We ran DFT-r2SCAN on Sc3As2Se in Immm and found that its surface energy of the lowest termination of the easiest face is 0.67 J/m² and its work function of the lowest termination of the easiest face is 3.40 eV.

We ran r2SCAN+U on FeAuO3 in Pnma (element: O, face: (1 0 1)) and found that its energy of a vacancy of O in a face is 0.37 eV.

When Ca2Mg4AsP3 in P-3m1 is calculated with DFT-HSE06, the calculated least direct gap is 2.00 eV and the calculated band gap with spin-orbit coupling is 1.98 eV.

When Pd2Te3Se in P63mc is calculated with DFT-r2SCAN, the volume is 24.1 Å³/atom.

When Tl2Sn2O7 in Fd-3m is calculated with HSEsol, the energy of formation is -1.22 eV/atom.

When Ba2NiGe2 in P21/m is calculated with DFT-r2SCAN, the net moment is 0.00 μB/atom.

We ran DFT-r2SCAN on a (01-18) slab of ZrNb3C4 in R-3m and found that its adsorption energy of whole H2 in r2SCAN is -0.16 eV.

When Zr2Pb in P63/mmc is calculated with DFT-r2SCAN, the shear modulus is 52 GPa and the Young's modulus is 133 GPa.

We ran derived from HSE06, and from a hydrogen-like model (on r2SCAN+rVV10's band mass), and from the study of a defect (r2SCAN+rVV10, against HSE06's band edges) on N on the C site (N_{C}) in BaSrC3 in Cm and found that its formation energy of the ionised donor at the conduction-band bottom is 0.38 eV.

We ran DFT-r2SCAN on NaLi2In3Rh4F24 in R-3 and found that its shear modulus is 25 GPa and its Young's modulus is 64 GPa.

We ran r2SCAN+rVV10 on ZnBe2Te3 in Cmc21 and found that its bulk modulus is 58 GPa.

When ScPtAl in P-62m is calculated with DFT-r2SCAN, the mean energy of a set of vacancies is 1.67 eV.